First-principles data

When BaSr2Ca2Te5 (space group C2/m) is calculated with r2SCAN, the formation energy per atom is -1.99 eV/atom.
We ran Stillinger-Weber (force field) on CdZnS2 (space group R3m, rhombohedral) (remark: without LO-TO splitting) and found that its highest-frequency Γ mode without LO–TO splitting is 450 cm^-1.
When InGa2Al2As5 (space group R3m) is calculated with PBEsol (remark: without LO-TO splitting), the highest-frequency Γ mode without LO–TO splitting is 369 cm^-1.
We ran rev-vdW-DF2 on Sc2InGaN4 (space group P2/m, monoclinic) ((001) in-plane biaxial strain of +1.6%) and found that its calculated energy band gap is 1.39 eV.
We ran PET-OMat-S (machine-learned potential) on YAgNiGe2 (space group I-4m2, tetragonal) and found that its atomic volume is 18.0 Å^3/atom.
When AlSiCN (space group P3m1, trigonal) (at 8 GPa) is calculated with r2SCAN (remark: without LO-TO splitting), the highest-frequency Γ mode without LO–TO splitting is 837 cm^-1.
We ran LDA on Ti2Se3 (space group R-3c, rhombohedral) ((0001) in-plane biaxial strain of +1%) and found that its calculated energy band gap is 0.00 eV.
We ran rVV10 on Hg3SbAs2P3 (space group P31m) and found that its formation energy per atom is 0.08 eV/atom.